Calculations on As-doped 4H-SiC (P6₃mc, 1.56% of C sites substituted, 7.6×10²⁰ cm⁻³) (dopants: neutral and periodic, site: hexagonal, neighbors: 4 Si, lattice: undoped r2SCAN, site symmetry: 3m, SOC: off) with TASK on r2SCAN geometries (remark: not checked against measurements; another form is close in energy, and other methods may prefer it) yield a band velocity at E_F normalised to the undoped value after correction for band folding by the dopant array of 1.02, a Bloch spectral weight of the unfolded band at the Fermi level E_F of 97 %, an As contribution to the band at the Fermi level of 1.8 % and a wavefunction weight of the undoped band on the replaced atom at k_F of 0.3 %.
With r2SCAN, we obtain for ZnO (P63mc) with S on 2.78% of the O sites (1.2×10²¹ cm⁻³) (periodic array of neutral dopants, at the undoped r2SCAN lattice, no spin-orbit coupling) (remark: not checked against measurements) a zone-folding-corrected conduction-band group velocity relative to the undoped band's, at the Fermi level that one electron per dopant would give of 1, a Bloch spectral weight of the unfolded CB where E_F would lie if each dopant donated one electron of 97 %, a S-projected weight of the conduction band at the E_F expected for one electron per dopant of 1.7 % and a fraction of the conduction band on the replaced host atom prior to doping, at the filling level for one electron per dopant of 1.6 %.
Calculations on O-doped GaN (P63mc, 6.25% of N sites substituted, 2.7×10²¹ cm⁻³) (periodic charge-neutral doping, pristine r2SCAN lattice constants, SOC not included) with LAK on r2SCAN geometries (remark: not checked against measurements) yield a band velocity at E_F normalised to the undoped value after correction for band folding by the dopant array of 1.04, a Bloch spectral weight of the unfolded band at the Fermi level E_F of 81 %, an O contribution to the band at the Fermi level of 8.8 % and a wavefunction weight of the undoped band on the replaced atom at k_F of 4.0 %.
Calculations on Si (Fd-3m) doped with 0.463 at.% substitutional Ga (2.3×10²⁰ cm⁻³) (periodic charge-neutral doping, pristine r2SCAN lattice constants, SOC not included) with r2SCAN (remark: not checked against measurements) yield a band velocity at E_F normalised to the undoped value after correction for band folding by the dopant array of 0.97, a Bloch spectral weight of the unfolded band at the Fermi level E_F of 90 %, a Ga contribution to the band at the Fermi level of 3.2 % and a wavefunction weight of the undoped band on the replaced atom at k_F of 0.5 %.
Calculations on Tl-substituted Si (Fd-3m, dopant site fraction 3.12%, dopant density 1.5×10²¹ cm⁻³) (periodic charge-neutral doping, pristine r2SCAN lattice constants, SOC not included) with HSE06 on r2SCAN geometries (remark: not checked against measurements; the mass is rough, as the band is strongly mixed) yield a band velocity at E_F normalised to the undoped value after correction for band folding by the dopant array of 1.01.
Calculations on Si-doped InAs (F-43m, 6.25% of As sites substituted, 1.1×10²¹ cm⁻³) (neutral dopants in a periodic supercell, lattice constants fixed at the undoped r2SCAN+rVV10 values, without SOC) with TASK on r2SCAN geometries (remark: not checked against measurements) yield a band velocity at E_F normalised to the undoped value after correction for band folding by the dopant array of 1.03, a Bloch spectral weight of the unfolded band at the Fermi level E_F of 80 %, a Si contribution to the band at the Fermi level of 8.5 % and a wavefunction weight of the undoped band on the replaced atom at k_F of 4.6 %.
With HSE06 on r2SCAN geometries, we obtain for Sb-doped 4H-SiC (P6₃mc, 1.56% of Si sites substituted, 7.6×10²⁰ cm⁻³) (dopants: neutral and periodic, site: hexagonal, neighbors: 4 C, lattice: undoped r2SCAN, site symmetry: 3m, SOC: off) (remark: not checked against measurements; another form is close in energy, and other methods may prefer it) a band velocity at E_F normalised to the undoped value after correction for band folding by the dopant array of 1, a Bloch spectral weight of the unfolded band at the Fermi level E_F of 99 %, a Sb contribution to the band at the Fermi level of 7.4 % and a wavefunction weight of the undoped band on the replaced atom at k_F of 1.1 %.
Calculations on cubic In2O3 (Ia-3) doped with 1.9×10²¹ cm⁻³ Ti (6.25% of the In sites) (periodic supercell, dopant charge state q = 0, site next to 6 O, undoped r2SCAN cell parameters, site point group 2, SOC not included) with r2SCAN (remark: not checked against measurements; another form is close in energy, and other methods may prefer it; the mass is rough, as the band is strongly mixed) yield a band velocity at E_F normalised to the undoped value after correction for band folding by the dopant array of 0.75.
Calculations on Ta-doped 2H-WSe2 (P63/mmc, 12.5% of W sites substituted, 2.0×10²¹ cm⁻³) (ordered uncharged dopants in a bulk layered crystal, r2SCAN+rVV10-optimized lattice of the undoped material, spin-orbit effects ignored) with TASK on r2SCAN+rVV10 geometries (remark: not checked against measurements) yield a band velocity at E_F normalised to the undoped value after correction for band folding by the dopant array of 1, a Bloch spectral weight of the unfolded band at the Fermi level E_F of 84 %, a Ta contribution to the band at the Fermi level of 13 % and a wavefunction weight of the undoped band on the replaced atom at k_F of 9.5 %.
With HSE06 on r2SCAN geometries, we obtain for tetragonal SnO2 (P42/mnm) with 3.12% of the O atoms replaced by Cl (1.7×10²¹ cm⁻³) (periodic impurities in the neutral charge state, lattice vectors from r2SCAN before doping, defect point group C_2v, SOC off) (remark: not checked against measurements; another form is close in energy, and other methods may prefer it) a band velocity at E_F normalised to the undoped value after correction for band folding by the dopant array of 1, a Bloch spectral weight of the unfolded band at the Fermi level E_F of 96 %, a Cl contribution to the band at the Fermi level of 1.9 % and a wavefunction weight of the undoped band on the replaced atom at k_F of 1.5 %.
With HSE06 on r2SCAN geometries, we obtain for 3C-SiC (space group F-43m) doped with 1.5×10²¹ cm⁻³ N occupying 3.12% of the C sites (periodic charge-neutral doping, pristine r2SCAN lattice constants, SOC not included) (remark: not checked against measurements) a band velocity at E_F normalised to the undoped value after correction for band folding by the dopant array of 1.01, a Bloch spectral weight of the unfolded band at the Fermi level E_F of 93 %, a N contribution to the band at the Fermi level of 2.4 % and a wavefunction weight of the undoped band on the replaced atom at k_F of 0.9 %.
With HSE06 on r2SCAN geometries, we obtain for Si3Ge (space group P-4m2) with 12.5% of the Ge atoms replaced by As (1.5×10²¹ cm⁻³) (ordered alloy, periodically repeated neutral dopants, lattice constants fixed at the undoped r2SCAN values, no SOC) (remark: not checked against measurements) a band velocity at E_F normalised to the undoped value after correction for band folding by the dopant array of 1.02, a Bloch spectral weight of the unfolded band at the Fermi level E_F of 94 %, an As contribution to the band at the Fermi level of 7.7 % and a wavefunction weight of the undoped band on the replaced atom at k_F of 4.4 %.
With HSE06 on r2SCAN geometries, we obtain for Pb-substituted Si (Fd-3m, dopant site fraction 3.12%, dopant density 1.5×10²¹ cm⁻³) (periodic charge-neutral doping, pristine r2SCAN lattice constants, SOC not included) (remark: not checked against measurements) a zone-folding-corrected conduction-band group velocity relative to the undoped band's, at the Fermi level that one electron per dopant would give of 1.01, a Bloch spectral weight of the unfolded CB where E_F would lie if each dopant donated one electron of 96 %, a Pb-projected weight of the conduction band at the E_F expected for one electron per dopant of 5.0 % and a fraction of the conduction band on the replaced host atom prior to doping, at the filling level for one electron per dopant of 3.1 %.
Calculations on Si (Fd-3m) doped with 1.85 at.% substitutional Te (9.2×10²⁰ cm⁻³) (periodic charge-neutral doping, pristine r2SCAN lattice constants, SOC not included) with TASK on r2SCAN geometries (remark: not checked against measurements; the mass is rough, as the band is strongly mixed) yield a band velocity at E_F normalised to the undoped value after correction for band folding by the dopant array of 0.87.
With r2SCAN, we obtain for Se-doped ZnO (P63mc, 6.25% of O sites substituted, 2.6×10²¹ cm⁻³) (periodic charge-neutral doping, pristine r2SCAN lattice constants, SOC not included) (remark: not checked against measurements) a zone-folding-corrected conduction-band group velocity relative to the undoped band's, at the Fermi level that one electron per dopant would give of 1.02, a Bloch spectral weight of the unfolded CB where E_F would lie if each dopant donated one electron of 89 %, a Se-projected weight of the conduction band at the E_F expected for one electron per dopant of 3.0 % and a fraction of the conduction band on the replaced host atom prior to doping, at the filling level for one electron per dopant of 3.7 %.
With HSE06 on r2SCAN geometries, we obtain for InGaZnO4 (R3m) containing 3.1×10²¹ cm⁻³ of Ti_In defects (25% of In sites) (crystalline, Ga and Zn in distinct layers, ordered neutral dopants, lattice constants fixed at pristine r2SCAN values, SOC neglected) (remark: not checked against measurements) a zone-folding-corrected conduction-band group velocity relative to the undoped band's, at the Fermi level that one electron per dopant would give of 0.91, a Bloch spectral weight of the unfolded CB where E_F would lie if each dopant donated one electron of 88 %, a Ti-projected weight of the conduction band at the E_F expected for one electron per dopant of 5.3 % and a fraction of the conduction band on the replaced host atom prior to doping, at the filling level for one electron per dopant of 5.7 %.